Calculated properties

monoclinic Ba3Pd2Zn4 [C2/m] by r2SCAN meta-GGA => Fermi-level density of states 0.68 per eV per atom
Sc4AuC2Sb [P-6m2] by r2SCAN meta-GGA => Fermi-level density of states 0.36 per eV per atom
tetragonal SrNiPdSb2 [P4/nmm] by r2SCAN meta-GGA => Fermi-level density of states 0.52 per eV per atom
tetragonal Y5Co2Ag [I4/mcm] by r2SCAN meta-GGA => Fermi-level density of states 0.75 per eV per atom
tetragonal TiTa4W5 [P4/mmm] by r2SCAN meta-GGA => Fermi-level density of states 0.94 per eV per atom
tetragonal LiPdPtGa [I-4m2] by r2SCAN meta-GGA => Fermi-level density of states 0.19 per eV per atom
tetragonal CaIrPtGe2 [I-4m2] by r2SCAN meta-GGA => Fermi-level density of states 0.34 per eV per atom
orthorhombic Y2NiRh2 [Immm] by r2SCAN meta-GGA => Fermi-level density of states 0.47 per eV per atom
PdZr6Cl15 [Im-3m] by r2SCAN+rVV10 => Fermi-level density of states 0.46 per eV per atom
tetragonal Ca2CuAg [P4/mmm] by r2SCAN meta-GGA => Fermi-level density of states 0.76 per eV per atom
monoclinic MnZr2S4 [C2/m] by r2SCAN meta-GGA => Fermi-level density of states 0.29 per eV per atom
rhombohedral Sr2Ag2Zn15 [R-3m] by r2SCAN meta-GGA => Fermi-level density of states 0.32 per eV per atom
monoclinic TiAu2Zn6 [C2/m] by r2SCAN meta-GGA => Fermi-level density of states 0.31 per eV per atom
La2GaSi3 [Imm2] by r2SCAN meta-GGA => Fermi-level density of states 0.36 per eV per atom
orthorhombic Sc2Zn2In [Cmmm] by r2SCAN meta-GGA => Fermi-level density of states 0.75 per eV per atom
orthorhombic TaWS4 [Amm2] by r2SCAN+rVV10 => Fermi-level density of states 0.33 per eV per atom
trigonal Ba3SnSb2O9 [P-3m1] by r2SCAN meta-GGA => Fermi-level density of states 0.073 per eV per atom
tetragonal Pd3AuZn4 [P4/mmm] by r2SCAN meta-GGA => Fermi-level density of states 0.26 per eV per atom
tetragonal Ca2Pd4AgGa3 [P-4m2] by r2SCAN meta-GGA => Fermi-level density of states 0.37 per eV per atom
orthorhombic LuAlB4 [Cmmm] by r2SCAN meta-GGA => Fermi-level density of states 0.11 per eV per atom
monoclinic Ti2Mn4Ga3C3 [C2/c] by r2SCAN meta-GGA => Fermi-level density of states 0.44 per eV per atom
orthorhombic Sc3PdGaAl2Ge2 [Amm2] by r2SCAN meta-GGA => Fermi-level density of states 0.40 per eV per atom
orthorhombic HfTa5 [Cmmm] by r2SCAN meta-GGA => Fermi-level density of states 1.47 per eV per atom
tetragonal TiZn2Sn [P4/mmm] by r2SCAN meta-GGA => Fermi-level density of states 0.30 per eV per atom